With r2SCAN, we obtain for Sn3SbAs4 [Cmmm] an absorptive part of the interband relative permittivity at 3 eV of 9.7 and an absorptive part of the interband relative permittivity at 5 eV of 1.7.
Calculations on SrNi2P3 [P21/c] with r2SCAN yield an electric field gradient Vzz at Sr of -7.80 ×10²¹ V/m², an electric field gradient asymmetry η at the strontium nucleus of 0.19, an absolute value of the nuclear quadrupole coupling constant of strontium of 57.5 MHz and a max. NQR freq. (Sr) of 9.55 MHz.
With r2SCAN, we obtain for Ba2NdNbO6 [C2/m] (remark: 4f levels left out) a linear pressure coefficient of Eg of 17.2 meV/GPa, a computed ∂Eg/∂(ln V) of -2.33 eV, a computed direct-gap volume deformation potential aV of -2.93 eV and a bulk modulus −V(∂P/∂V) of 135 GPa.
Calculations on CoGeF6 [R-3] with r2SCAN+U yield a Co 3d orbital occupancy per atom of 7.1, a mean energy of the filled cobalt 3d states measured from the valence band edge of -2.00 eV, a Ge 4s orbital occupancy per atom of 0.5, a mean energy of the filled germanium 4s states measured from the valence band edge of -8.94 eV, a Ge 4p orbital occupancy per atom of 0.7 and a mean energy of the filled germanium 4p states measured from the valence band edge of -6.05 eV.